| formula | space group | method | result | lab value |
|---|---|---|---|---|
| Gd2O2Se | P-3m1 | r²SCAN+SOC | magneto-crystalline anisotropy energy density K_MCA 0.044 MJ/m³; magnetic anisotropy energy (MAE) 0.012 meV per magnetic atom | - |
| barium hexaferrite (BaFe12O19) | - | r²SCAN+SOC | magneto-crystalline anisotropy energy density K_MCA 0.25 MJ/m³; magnetic anisotropy energy (MAE) 0.046 meV per magnetic atom | magnetic anisotropy constant 0.32 MJ/m³ (magnetoplumbite) |
| FeNi14Si | P4/mmm | r²SCAN+SOC | magneto-crystalline anisotropy energy density K_MCA 0.25 MJ/m³; magnetic anisotropy energy (MAE) 0.018 meV per magnetic atom; anisotropy field 0.77 T; magnetic hardness parameter κ 0.68; BH_max limit 133 kJ/m³ | - |
| Mn2Al3 | I4/mmm | r²SCAN+SOC | magneto-crystalline anisotropy energy density K_MCA 0.19 MJ/m³; magnetic anisotropy energy (MAE) 0.043 meV per magnetic atom | - |
| alpha-Fe2O3 | R-3c | r²SCAN+SOC | magneto-crystalline anisotropy energy density K_MCA -0.19 MJ/m³; magnetic anisotropy energy (MAE) -0.031 meV per magnetic atom | magnetic anisotropy constant -0.007 MJ/m³ (α, canted antiferromagnet) |
| MnRhAl2 | P4/mmm | r²SCAN+SOC | magneto-crystalline anisotropy energy density K_MCA 0.051 MJ/m³; magnetic anisotropy energy (MAE) 0.017 meV per magnetic atom | - |
| Sc5ZrCo6 | Cmmm | r²SCAN+SOC | magneto-crystalline anisotropy energy density K_MCA 0.032 MJ/m³; magnetic anisotropy energy (MAE) 0.0062 meV per magnetic atom | - |
| VRu3P2 | Pmc2_1 | r²SCAN+SOC | magneto-crystalline anisotropy energy density K_MCA 0.12 MJ/m³; magnetic anisotropy energy (MAE) 0.057 meV per magnetic atom | - |
| ordered FeGa0.5Al0.5 | I4/mmm | r²SCAN+SOC | magneto-crystalline anisotropy energy density K_MCA 0.016 MJ/m³; magnetic anisotropy energy (MAE) 0.0025 meV per magnetic atom | - |
| Y2CoCu | P2_1/m | r²SCAN+SOC | magneto-crystalline anisotropy energy density K_MCA 0.013 MJ/m³; magnetic anisotropy energy (MAE) 0.0071 meV per magnetic atom | - |
| CrMnP2 | P21/m | r²SCAN+SOC | magneto-crystalline anisotropy energy density K_MCA 0.070 MJ/m³; magnetic anisotropy energy (MAE) 0.013 meV per magnetic atom | - |
| Cs2KCrH6 | Fm-3m | r²SCAN+SOC | magneto-crystalline anisotropy energy density K_MCA -0.015 MJ/m³; magnetic anisotropy energy (MAE) -0.017 meV per magnetic atom | - |